An In atom (bonded to 5 O; to 6 O without the defect; 3.05 Å from the defect) at an O vacancy with one H 3.2 Å away (charge -1; as H on metal; the missing O was bonded to 3 In and 1 Ga; the metals nearest to the vacant site are Ga at 1.7 Å, In at 1.8 Å, In at 2.5 Å, Ga at 3.6 Å and Ga at 3.7 Å) in amorphous oxide of In and Ga in the atomic ratio 1:1 was studied in r2SCAN (remark: such values missed their lab check, which had only other elements; a learned potential made the glass; metals trap two of the electrons, and in HSE06 such forms are almost never as stable as charge +1), where its quadrupole coupling C_Q of ¹¹⁵In equals -175 MHz and its field-gradient asymmetry η equals 0.19.